First-principles data

Crystal & Symmetry & System & Functional & Remark & Result \\
\hline
rhombohedral CdTiN2 & R-3m, #166 & - & WC & - & electron effective mass 1.15 m_0 \\
orthorhombic Ga6NP5 & Pmm2, #25 & - & B3PW91 & - & computed band gap Eg 1.42 eV \\
cubic VW & Fd-3m, #227 & - & optPBE-vdW & - & lowest q = 0 optical phonon frequency ν_opt (minus sign if imaginary) 184.4 1/cm \\
TiMo4AlC2 & P-6m2 & - & HSE06 hybrid DFT & - & enthalpy of formation -0.16 eV atom⁻¹ \\
tetragonal Hf2RhAu3 & P4mm, #99 & +1% uniaxial strain along [110] & SevenNet-0 (machine-learned potential) & - & lowest q = 0 optical phonon frequency ν_opt (minus sign if imaginary) 44.86 1/cm \\
rhombohedral MgLa2HfO6 & R-3, #148 & - & r2SCAN+D3(BJ) & - & lowest q = 0 optical phonon frequency ν_opt (minus sign if imaginary) -42.69 1/cm; orientationally averaged electronic relative permittivity εr,∞ 4.399; directionally averaged long-wavelength refractive index 2.097; birefringence Δn (ne − no) -0.095 \\
orthorhombic Pt4AgTiCu4 & Pmmm, #47 & -3% biaxial strain in the (100) plane & HSE06 hybrid DFT & - & density of states within about 0.2 eV of the Fermi energy 0.277 states/eV per atom; total energy per atom referenced to zero strain 15.11 meV per atom; average in-plane stress (tensile positive) -5.719 GPa \\
rhombohedral Na3HgF6 & R3, #146 & - & HSE12s & doubtful: a missing or small moment may come from starting with too little spin, or none & computed band gap Eg 0.00 eV \\